DFT results

Q: What does HSE06 hybrid DFT give for aluminum incorporated on the silicon sublattice (Al_Si) (site 2 of 3) in β′-Mg9Si5 (site fraction 1/10)?
A: The ΔE_sub is 0.8 eV.

Task: estimate the DFT (PBEsol) result for a substitutional B impurity at the Cu site (site 1 of 2) in triclinic Cu3Nb2O8 in P-1 (1 of 6 replaced) (remark: not the ground state).
Answer: ΔE_sub -3.6 eV

Task: estimate the PET-OMat-S (machine-learned potential) result for cadmium incorporated on the palladium sublattice (Cd_Pd) in PdTl2 intermetallic in I4/mcm, tetragonal (site fraction 1/8).
Answer: ΔE_sub 0.7 eV

Task: estimate the r2SCAN meta-GGA result for titanium incorporated on the aluminum sublattice (Ti_Al) in B8 AlP (site fraction 1/18).
Answer: ΔE_sub -1.4 eV